Simulation summary

compound  space group  method  calculated bandgap energy [eV]
PF3  Pnma, no. 62  PBE0  8.06